{"compound": "NpPa2O7", "space_group": "No. 166", "method": "r2SCAN", "dNN(Pa–O) [Å]": 2.09, "dNN(Np–O) [Å]": 2.30}
{"compound": "CuSbF5", "space_group": "C2/c", "method": "r2SCAN+rVV10", "dNN(Cu–F) [Å]": 1.89, "dNN(Sb–F) [Å]": 1.96}
{"compound": "Fe9Mo2Nb", "space_group": "No. 166", "method": "r2SCAN", "nearest-neighbour spacing d(Fe–Fe) [Å]": 2.38, "dNN(Mo–Fe) [Å]": 2.75, "dNN(Nb–Fe) [Å]": 2.77}
{"compound": "SnU3Rb2S8", "space_group": "No. 160", "method": "r2SCAN+rVV10", "dNN(Sn–S) [Å]": 2.61, "dNN(U–S) [Å]": 2.63, "dNN(Rb–S) [Å]": 3.16}
{"compound": "Np3LiCs3S8", "space_group": "No. 166", "method": "r2SCAN+rVV10", "dNN(Np–S) [Å]": 2.68, "dNN(Li–S) [Å]": 2.80, "dNN(Cs–S) [Å]": 3.43}
{"compound": "YB2C2", "space_group": "No. 140", "method": "r2SCAN", "dNN(B–C) [Å]": 1.51, "dNN(Y–C) [Å]": 2.69}
{"compound": "TiZnRb2S4", "space_group": "No. 70", "method": "r2SCAN+rVV10", "dNN(Ti–S) [Å]": 2.26, "dNN(Zn–S) [Å]": 2.34, "dNN(Rb–S) [Å]": 3.46}
{"compound": "AmLi3S3", "space_group": "No. 148", "method": "r2SCAN", "dNN(Li–S) [Å]": 2.44, "dNN(Am–S) [Å]": 2.79}
{"compound": "La6TeSe2S3", "space_group": "No. 12", "method": "r2SCAN+rVV10", "dNN(La–S) [Å]": 2.87, "dNN(La–Se) [Å]": 3.08, "dNN(La–Te) [Å]": 3.18}
{"compound": "Zn8Au2Mn", "space_group": "No. 71", "method": "r2SCAN", "nearest-neighbour spacing d(Zn–Zn) [Å]": 2.61, "dNN(Mn–Zn) [Å]": 2.62, "dNN(Au–Zn) [Å]": 2.64}
{"compound": "Sr3K2Br8", "space_group": "No. 12", "method": "r2SCAN+rVV10", "dNN(Sr–Br) [Å]": 3.00, "dNN(K–Br) [Å]": 3.25}
{"compound": "Mg2YSb2", "space_group": "No. 164", "method": "r2SCAN+rVV10", "dNN(Mg–Sb) [Å]": 2.80, "dNN(Y–Sb) [Å]": 3.19}
{"compound": "Np2Rb2Se5", "space_group": "No. 64", "method": "r2SCAN+rVV10", "dNN(Np–Se) [Å]": 2.85, "dNN(Rb–Se) [Å]": 3.39}
{"compound": "Sc4PSe2S", "space_group": "No. 10", "method": "r2SCAN", "dNN(Sc–P) [Å]": 2.57, "dNN(Sc–S) [Å]": 2.61, "dNN(Sc–Se) [Å]": 2.76}
{"compound": "Ga4AgPd3Y2", "space_group": "No. 115", "method": "r2SCAN", "dNN(Pd–Ga) [Å]": 2.44, "dNN(Ag–Ga) [Å]": 2.56, "dNN(Y–Pd) [Å]": 3.15}
{"compound": "C11H12ClNO3", "space_group": "No. 2", "method": "r2SCAN+rVV10", "dNN(C–H) [Å]": 1.08, "dNN(O–N) [Å]": 1.23, "nearest-neighbour spacing d(C–C) [Å]": 1.38, "dNN(C–O) [Å]": 1.42, "dNN(C–Cl) [Å]": 1.82}